Q: What does DFT (r2SCAN) give for hafnium manganese silicide (HfMn6Si6) (P6/mmm, #191)?
A: The theoretical fundamental gap including spin–orbit effects is 0.00 eV.

Q: What does r2SCAN+rVV10 give for iodine pentachloride (Pm, #6)?
A: The g(EF) is 0.29 per eV per atom.